Simulation summary

r2SCAN meta-GGA gives a rhombohedral Pb$_{2}$STe(11$\bar{2}$0) slab (#160) (8.5 Å film) a computed band gap of 1.60 eV.

DFT-LDA predicts that a monoclinic Li$_{2}$CaI$_{4}$(110) slab (#12) (13.0 Å film) has a computed band gap of 3.69 eV.

GW (G₀W₀@r2SCAN) gives the (010) surface of InGa4Sb5 (Imm2) (10.9 Å film) a computed band gap of 1.14 eV.

HISS gives a rhombohedral Zr$_{4}$CuC$_{2}$N(11$\bar{2}$0) slab (#166) (4.9 Å film) a computed band gap of 0.00 eV.

In the lab, VB (Cmcm) shows a band gap of 0 eV (metallic, no gap). HSE06 hybrid DFT gives tetragonal VB (#141) a computed band gap of 0.00 eV.

HSE06 hybrid DFT predicts that rhombohedral TaNbC$_{2}$ (#160) has a computed band gap of 0.00 eV.

GGA-PBEsol predicts that orthorhombic BaAu$_{2}$P$_{4}$ (#70) has a computed band gap of 0.23 eV.

HISS gives an orthorhombic CaZnO$_{2}$(001) slab (#62) (10.7 Å film) a computed band gap of 4.22 eV.

HSE12s+SOC gives a rhombohedral InGa$_{3}$N$_{2}$As$_{2}$(11$\bar{2}$0) slab (#160) (7.2 Å film) a computed band gap of 1.05 eV.

optB86b-vdW predicts that the (0001) surface of Rh2Pt (P-3m1) (19.9 Å film) has a computed band gap of 0.00 eV.

In experiments on TiO2 (Pbca), the band gap is 3.0 eV (brookite). HSE06 hybrid DFT predicts that brookite TiO$_{2}$ has a computed band gap of 3.80 eV.

HSEsol predicts that a rhombohedral YLuO$_{3}$(10$\bar{1}$1) slab (#148) (9.3 Å film) has a computed band gap of 4.20 eV.

HSEsol predicts that triclinic BaSiTe$_{3}$ (#2) has a computed band gap of 1.44 eV.

DFT-LDA gives a monoclinic Hf$_{2}$CoAu(100) slab (#11) (10.0 Å film) a computed band gap of 0.00 eV.

GGA-PBEsol predicts that the (11-20) surface of Co3Cu (R-3m) (6.1 Å film) has a computed band gap of 0.00 eV.

r2SCAN meta-GGA predicts that a tetragonal Sn$_{4}$S$_{5}$(001) slab (#87) (5.5 Å film) has a computed band gap of 0.00 eV.

HSE06+D3 predicts that a sheet of SnTeS4 (P2/m) (2 layers) has a computed band gap of 1.38 eV.

DFT-LDA gives the (100) surface of Cs2SnCl4Br2 (I4/mmm) (15.0 Å film) a computed band gap of 2.08 eV.

GW (G₀W₀@r2SCAN) gives monoclinic RbCuO$_{2}$ (#11) a computed band gap of 3.36 eV.

PBEsol+DMFT predicts that a rhombohedral Co$_{2}$NiCu$_{2}$(10$\bar{1}$1) slab (#166) (4.3 Å film) has a computed band gap of 0.00 eV.

HSEsol predicts that a tetragonal Ti$_{3}$W$_{2}$Zn(110) slab (#123) (4.5 Å film) has a computed band gap of 0.00 eV.

HSEsol gives a tetragonal VIr$_{2}$Zn(110) slab (#123) (3.9 Å film) a computed band gap of 0.00 eV.

HSE06 hybrid DFT gives a tetragonal V$_{3}$Au$_{2}$(110) slab (#139) (8.6 Å film) a computed band gap of 0.00 eV.

Measurements on Cr2N (P-31m) find a band gap of 0 eV (metallic, no gap). HSE12s predicts that β-Cr$_{2}$N (#162) has a computed band gap of 0.00 eV.